formula & space group & system & method & formation energy E$_f$ [eV] \\
\hline
Rh3CoNi3Al7 & P1 & neutral Ni-on-Al antisite (site 4 of 7), 28-atom cell, from the pure elements & r2SCAN meta-GGA & 1.61 \\